PBEsol ΔSCF on r2SCAN+rVV10 geometries predicts that a surface Cu atom (bonded to 9 Cu, and to Cl and P of the adsorbate; 0.2 Å above the adsorbate-free surface's top heavy atom) beside reacted PCl3 (split into P (on Cu) and 3 × Cl (on Cu)) on pristine copper (111) substrate (adsorption density 1.14 nm⁻²) (remark: its lab check passed, but had no case like this; other products may be lower) has a core-level Cu 2p3/2 binding energy (from the Fermi level, calibrated to one measured line) of 932.52 eV and a core-level Cu 2p3/2 binding-energy shift (relative to the substrate's own line) of -0.29 eV.